Computed values

Q: What does rev-vdW-DF2 give for Zn in place of one Ni atom 0.2 Å below the Al/Ni-terminated NiAl(110) surface?
A: The h_Zn above the clean-surface top atomic plane is 0.50 angstrom, the Zn offset from the lattice site is 0.70 angstrom, the closest zinc–aluminum contact distance is 2.62 angstrom, the closest zinc–nickel contact distance is 2.87 angstrom, the Bader charge on Zn is -0.50 e and the maximum relaxation distance of any host atom is 0.09 angstrom.

Task: estimate the LAK on r²SCAN geometries result for an O atom (bonded to 1 In, 2 Ga and 1 Zn; to 1 In, 1 Ga and 1 Zn without the defect; 3.36 Å from the defect) at an O vacancy holding one H (charge -1; as H on metal; the missing O was bonded to 1 In, 2 Ga and 1 Zn; nearest metals Zn at 1.6 Å, In at 2.0 Å, Ga at 2.3 Å, In at 3.2 Å and Ga at 3.4 Å) in low-density amorphous InGaZnO4 (5.24 g/cm³) (remark: such values missed their lab check; a learned potential made the glass; it may ionize in a larger cell; metals trap two of the electrons, and in HSE06 such forms are almost never as stable as charge +1).
Answer: ¹⁷O QCC (C_Q) -2.27 MHz

Q: What does hybrid DFT (HSE06) give for substitutional As on the S site in freestanding 1T-ZrS2 monolayer (remark: a further charge may be stable)?
A: The upper limit of the stable charge-state range is 2 e and the stable charge state, min. is -1 e.

Task: estimate the B2GP-PLYP-D3(BJ)//ωB97X-D3(BJ) result for the gas-phase dissociative ionization e⁻ + Mo(cod)(CO)2 → Mo(cod)(CO)⁺ + CO + 2 e⁻ (cod: 1,5-cyclooctadiene) (remark: not checked against measurements).
Answer: thermochemical threshold at 0 K 8.02 eV

Q: What does r²SCAN ΔSCF give for a random atom in amorphous In-Ga-Zn oxide (In:Ga:Zn = 2:1:1) (defect-free) (remark: not checked against measurements; a learned potential made the glass)?
A: The ΔE_B(O 1s) relative to the O average in the defect-free film (mean of 56 sites) is -0.03 eV, the O 1s chemical shift with respect to the average O 1s binding energy in the defect-free film, lowest of 56 sites is -0.74 eV, the XPS binding-energy shift of O 1s from the oxygen average in the defect-free film (highest value among 56 sites) is 0.54 eV, the dispersion (1 s.d.) of oxygen 1s core-level shifts among 56 sites is 0.34 eV, the mean O 1s binding-energy shift of the 7 sites coordinated by 2 In and 1 Ga, referenced to the mean for O in the defect-free film is -0.18 eV and the mean O 1s core-level binding-energy shift over the 8 sites bonded to 2 In, 1 Ga and 1 Zn (relative to the O mean in the defect-free film) is 0.07 eV.

Task: estimate the scalar-relativistic Hartree-Fock result for a single gas-phase pair of neutral Ge and La atoms (zero of energy at infinitely separated atoms, lowest electronic state obtained) (remark: not checked against measurements).
Answer: interatomic potential at 1.3 Å 65.71 eV, interatomic potential at 1.4 Å 44.87 eV, interatomic potential at 1.5 Å 30.41 eV, interatomic potential at 1.6 Å 20.48 eV, interatomic potential at 1.8 Å 9.026 eV and interatomic potential at 2 Å 3.542 eV

Q: What does HSE06 on r²SCAN geometries give for a Ga atom (neighbours O at 1.81, 1.83 and 1.83 Å; nearest metal Ga at 2.73 Å; 1.77 Å from the defect) at an O vacancy (charge +1; the missing O was bonded to 1 In and 2 Ga; nearest metals Ga at 1.7 Å, Ga at 1.8 Å, In at 2.5 Å, In at 3.5 Å and In at 3.8 Å) in a-In-Ga-O (cation ratio In:Ga = 1:1) (remark: a learned potential made the glass; this form is never the stable one in HSE06)?
A: The atomic s spin population ρ_s in the PAW sphere is 0.030 electrons, the p spin population ρ_p inside the atom's PAW sphere is 0.071 electrons and the local d spin magnetization in the PAW sphere is 0.019 electrons.

Task: estimate the B2GP-PLYP-D3(BJ)//ωB97X-D3(BJ) result for the gas-phase dissociative ionization e⁻ + InH2Cl → InHCl⁺ + H + 2 e⁻ (remark: not checked against measurements).
Answer: thermochemical threshold at 0 K 10.20 eV